r2SCAN run on WSi2 (tungsten disilicide) in No. 139, interstitial H (H_i) diffusion (remark: not checked against measurements) finished: migration barrier for diffusion within the (001) plane (without zero-point energy) = 0.31 eV, migration barrier for diffusion within the (001) plane (with zero-point energy) = 0.31 eV
RPBE on rescaled r²SCAN geometries run on TiAlN2 in I41/amd, Br migration by the interstitial mechanism, at rest Br takes a site of N and pushes that atom out (remark: not checked against measurements; the small cell strains the interstitial, raising its energy; the small cell strains the saddle, raising its energy; a lower path may have been missed; by separate channels that join only at a higher energy) finished: migration barrier for diffusion within the (001) plane (without zero-point energy) = 3.66 eV, migration barrier for diffusion within the (001) plane (with zero-point energy from r2SCAN) = 3.66 eV